{"formula": "KTaS5", "sg": "P21/c", "case": "(101) surface", "xc": "r²SCAN", "surface energy [J/m²]": 0.17}
{"formula": "theta-alumina", "sg": "C2/m, no. 12", "xc": "r²SCAN+rVV10", "calculated bandgap energy [eV]": 5.54, "experimental value": "band gap 7.4 eV (θ)"}